DFT results

Crystal & Space group & Case & Method & Remark & Result \\
\hline
tetragonal Ag₂CdSnSe₄ & I4̄2m, tetragonal & +1.5% isotropic strain within the (110) plane & r2SCAN meta-GGA & - & lowest optical phonon frequency at Γ (imaginary shown as negative) 29.36 cm^-1 \\
MgZrIrIn & F-43m & +1.5% uniaxial strain along [110] & DFT (PBEsol) & doubtful & total (electronic + ionic) dielectric constant 37.5 \\
hexagonal Nb₄InC₂P & P6̄m2, hexagonal & - & PET-MAD-S 1.6 (machine-learned potential) & - & compression modulus 154 GPa \\
monoclinic Hg₂Zn₄TeSSe₄ & C2, monoclinic & - & HISS & - & average electron effective mass 0.12 m_e \\
trigonal BaAg₂Te₂ & P3̄m1, trigonal & - & PET-OMat-S (machine-learned potential) & - & lowest optical phonon frequency at Γ (imaginary shown as negative) 31.41 cm^-1 \\
tetragonal Ba₄CaTe₅ & I4/mmm, tetragonal & +1.6% isotropic strain within the (110) plane & PET-OMat-S (machine-learned potential) & - & strain energy per atom 4.721 meV per atom; mean biaxial stress (tension positive) 1.066 GPa \\
monoclinic HgSn₃S₂Te₂ & Cm, monoclinic & - & PET-OMat-S (machine-learned potential) & - & formation energy per atom -0.22 eV/atom \\
tetragonal Pb₂CdSnTe₄ & P4mm, tetragonal & - & r2SCAN meta-GGA & - & volume 32.6 Å³/atom \\
tetragonal Ga₄AlN₄As & I4̄m2, tetragonal & - & MACE-MPA-0 (machine-learned potential) & doubtful: it relaxed to a cell whose proportions differ from the given one's by over 8% & formation energy per atom -0.53 eV/atom \\
Mo2PtNi & Pmm2 & - & DFT-LDA & - & volume 13.7 Å³/atom \\
rhombohedral BaAlGaB₂O₇ & R3, rhombohedral & uniaxial strain ε = -1.2% along [112̄0] & DFT (PBEsol) & - & strain energy per atom 0.747 meV per atom; uniaxial stress (tension positive) -1.345 GPa \\
tetragonal Ti₃Ag & P4/mmm, tetragonal & - & WC & - & calculated bandgap energy 0.00 eV \\
tetragonal HfTiO₄ & I4₁md, tetragonal & uniaxial strain ε = +1.2% along [001] & DFT (PBEsol) & without LO-TO splitting & highest Γ-point phonon frequency 796 cm^-1 \\
hexagonal CsBeAs & P6̄m2, hexagonal & - & r2SCAN meta-GGA & - & formation energy per atom -0.47 eV/atom \\
MgHfO3 & R-3 & on the lattice of CdHfO3 & r2SCAN meta-GGA & without LO-TO splitting & highest Γ-point phonon frequency 603 cm^-1 \\
tetragonal LaAu₄ZnIn & I4̄m2, tetragonal & - & DFT-LDA & - & volume 18.9 Å³/atom \\
tetragonal Cu₂GaBS₄ & I4̄, tetragonal & - & r²SCAN+D4 & - & volume 16.1 Å³/atom \\
rhombohedral Ge₄SSeTe₂ & R3m, rhombohedral & at 3 gigapascals & PET-MAD-S 1.6 (machine-learned potential) & without LO-TO splitting & highest Γ-point phonon frequency 243 cm^-1 \\
triclinic AlGa₃Te₆ & P1, triclinic & - & DFT (PBEsol) & - & polycrystalline transverse sound velocity 1.806 km/s; ΘD (elastic) 190.0 K \\
rhombohedral AlCl₃ & R3̄, rhombohedral & at 1.5 gigapascals & rVV10 & - & lowest optical phonon frequency at Γ (imaginary shown as negative) 121.4 cm^-1 \\
AtBr3 & Cmc21 & - & rVV10 & - & volume 35.4 Å³/atom \\
PtTe2 & P-3m1 & +0.75% shear strain between [1-100] and [11-20] & r2SCAN meta-GGA & without LO-TO splitting & highest Γ-point phonon frequency 169 cm^-1 \\
B3As2N & Cmc21 & - & PET-OMAD-S (machine-learned potential) & - & lattice thermal conductivity (κxx + κyy + κzz)/3 at 300 K 118.4 W m⁻¹ K⁻¹; isotropic average of the lattice thermal conductivity tensor at 300 K in the absence of isotopic disorder 120.0 W m⁻¹ K⁻¹ \\
rhombohedral Pb₄HgS₂Se₃ & R3m, rhombohedral & - & vdW-DF2 & - & volume 39.2 Å³/atom \\